First-principles data

We ran transition-state theory on optB88-vdW//r2SCAN+rVV10 on the reaction MoCl5 → MoCl4* + Cl* at a full inhibitor layer of phenol (bound by phenol → C6H5O* + ½ H2; 2.6 per nm²) on bare molybdenum(110) (1.54 nm² cell, gas at 10 Pa) (remark: not checked against measurements; each molecule is taken to wait as the bound ion; with estimated vibrations) and found that its log10 of the reverse rate constant in s⁻¹ at 400 °C is 12.1.
We ran transition-state theory on rev-vdW-DF2//r2SCAN+rVV10 on the reaction MoO2(acac)2 → C10H13MoO6* + H* (by C-H scission; MoO2(acac)2 = bis(acetylacetonato)dioxomolybdenum) on bare tungsten(110) (1.48 nm² cell, gas at 10 Pa) (remark: this method missed its lab check on sticking probabilities; other bonds change too) and found that its log10 of the reverse rate constant in s⁻¹ at 250 °C is 4.3 and its log10 of the reaction probability at 250 °C is 0.0.
When the reaction [C2H6N]* + Ru(tmm)(CO)3 → [C2H6N]Ru(tmm)(CO)2* + CO (Ru(tmm)(CO)3 = tricarbonyl(trimethylenemethane)ruthenium) at a full inhibitor layer of bis(dimethylamino)dimethylsilane (bound by SiMe2(NMe2)2 → SiC4H12N* + C2H6N*; 1.1 per nm²) on bare TiN(100) (1.78 nm² cell, gas at 10 Pa) is calculated with transition-state theory on r2SCAN+rVV10 (remark: not checked against measurements; its electronic state is in doubt; other bonds change too; with estimated vibrations), the log10 of the reverse rate constant in s⁻¹ at 250 °C is 11.3, the Arrhenius activation energy for desorption of the gaseous product at 250 °C is 0.99 eV, the log10 of the prefactor of desorption of the gaseous product in s⁻¹ at 250 °C is 13.9 and the log10 k in s⁻¹ for the product desorption step at 250 °C is 4.4.
When the reaction [C4H9O3P]H* + HfCl4 → [C4H9O3P]HfCl3* + HCl at a full inhibitor layer of butylphosphonic acid (bound by BuPO3H2 + OH* → PC4H10O3* + H2O; 5.4 per nm²), less one molecule per cell, on amorphous Al₂O₃ with 7.2 OH/nm² (1.11 nm² cell, gas at 10 Pa) is calculated with transition-state theory on optB88-vdW//r2SCAN+rVV10 (remark: not checked against measurements; a chelated product may be lower; one patch of a glass that a learned potential made; the reference layer relaxed to a lower form; the slab has a lower form; with estimated vibrations), the log10 of the reverse rate constant in s⁻¹ at 250 °C is 11.3.